Computed values

According to PET-OMat-S (machine-learned potential), the neutral chromium vacancy (V_Cr) in hexagonal Cr3Mo4 (space group P6/mmm) (28-atom host supercell, Cr-rich regime) has a defect formation energy of 2.25 eV. According to r2SCAN meta-GGA, the (010) surface of Mg2Cu (space group Fddd) (8.9 Å film) has a WF of 3.77 eV. At the r²SCAN+D3(BJ) level, I substituting for Te (site 1 of 7) in Bi3Sb3S2Te7 (space group P1) (1 in 14) (remark: doubtful: it includes the strain energy of another functional's geometry) shows a substitution energy of -0.12 eV. According to r2SCAN meta-GGA, Mg substituting for Nb in 2H-NbS2 (space group P63/mmc) (1 in 8) (remark: doubtful: a missing or small moment may come from starting with too little spin, or none) has a near-Fermi-level density of states (DOS, window half-width ≈ 0.4 eV) of 0.560 states/eV per atom. According to DFT (PBEsol), In substituting for Au (site 1 of 3) in BaAu3Ge (space group P4/nmm) (16.7% In) has a lattice constant a of 6.442 angstrom, a lattice constant c of 5.606 angstrom, an average nearest-neighbor distance at the doped site of 2.729 angstrom and a ΔV_atom/V_atom of 3.049 %. At the r2SCAN meta-GGA level, the neutral hafnium vacancy (V_Hf) in tetragonal Pt9TaHf2 (space group P4/mmm) (24-atom supercell) shows an average outward displacement of the defect's nearest neighbors of -0.020 angstrom and a largest displacement of a host atom of 0.152 angstrom. At the r²SCAN-L level, rock-salt GaTe (space group Fm-3m) shows a near-Fermi-level density of states (DOS, window half-width ≈ 0.2 eV) of 0.434 states/eV per atom and a mean Fermi velocity ⟨vF⟩ of 10.41 10⁵ m/s. At the HSE06 hybrid DFT level, orthorhombic HgCd3S4 (space group Amm2) shows a hole effective mass mh* harmonically averaged over directions of 0.316 m0.